When Mn3SnC in Pm-3m is calculated with r2SCAN, the 3d orbital population per Mn atom (occupied states) is 5.6, the Mn 3d-band center vs. EF (occupied states) is -2.85 eV, the 5s orbital population per Sn atom (occupied states) is 1.5, the Sn 5s-band center vs. EF (occupied states) is -8.43 eV, the 5p orbital population per Sn atom (occupied states) is 3.2 and the Sn 5p-band center vs. EF (occupied states) is -3.71 eV.